monoclinic Y<sub>2</sub>Ni<sub>6</sub>AlTl<sub>3</sub> in C2/m | LDA (remark: doubtful: it includes the strain energy of another functional's geometry) | energy of mixing from YNi3Al2 and YNi3Tl2 in the Cmmm structure: 1.088 meV/atom